Simulation summary

ordered Si0.75Ge0.25S2 (space group I-42m) was studied in MACE-MPA-0+D3(BJ) (machine-learned potential), where its heat of formation equals -0.6 eV atom⁻¹.